We ran GGA-PBEsol on SnCSi6 (Cm) (remark: doubtful: the cell and its end members may not have kept one structure) and found that its ΔH_mix relative to SnSi3 (Cm) and CSi3 (Cm) is 157.2 meV/atom.